Calculated properties

Ag3 K1 Rb2 Sb2 (space group R-3m) was studied in r2SCAN meta-GGA, where its static dielectric constant ε_0 equals 13.2.

Na2 Sb1 Te4 Y1 (space group P2/m) (on the lattice of Na2LaSbTe4) was studied in DFT (PBEsol) (remark: doubtful), where its static dielectric constant ε_0 equals 36.5.

Within DFT (PBEsol), Ga1 In3 S4 (space group Pm) is found to have a static dielectric constant ε_0 of 17.6.

BeMgCd2Te4 (space group Cm) was studied in DFT (PBEsol), where its static dielectric constant ε_0 equals 10.2.

Mg2CdZnO4 (space group P-4m2) (+1% uniaxial strain along [001], other dimensions held) was studied in DFT (PBEsol) (remark: doubtful), where its static dielectric constant ε_0 equals 8.2.

Within r2SCAN meta-GGA, Ge1 O8 Sn1 Sr4 (space group C2/m) is found to have a static dielectric constant ε_0 of 16.5.

Within DFT (PBEsol), Sc2BaSnO6 (space group R3) (on the lattice of Sc2PbSnO6) is found to have a static dielectric constant ε_0 of 16.3.

Within r2SCAN meta-GGA, B1 Br1 Mg2 N2 (space group C2/c) (at 2 GPa) is found to have a static dielectric constant ε_0 of 8.9.

Within r2SCAN+D3(BJ), Cd1 Mg3 O4 (space group Pmmm) (+0.75% uniaxial strain along [100]) is found to have a static dielectric constant ε_0 of 15.6.

Be2 S1 Se4 Zn3 (space group R3m) (at 6 GPa) was studied in DFT (PBEsol), where its static dielectric constant ε_0 equals 8.5.

Within r2SCAN meta-GGA, scandium tantalate (ScTaO4) (space group Cmc21) is found to have a static dielectric constant ε_0 of 23.6.

Al2 In1 N3 (space group P3m1) (+2.25% biaxial strain in the (10-10) plane) was studied in DFT (PBEsol) (remark: doubtful), where its static dielectric constant ε_0 equals 10.7.